First-principles data

Compound	Theory	Remark	Energy required to break the bond at T = 0 K [eV]
unimolecular gas-phase decomposition of ReO$_3$(OH) to ReO$_3$ + OH	r²SCAN-D4//ωB97X-D3(BJ)	not checked against measurements	4.71
gas-phase dissociation SbH2(SiMe3) → SbH2 + SiMe3	PBE0-D3(BJ)//ωB97X-D3(BJ)	not checked against measurements	2.58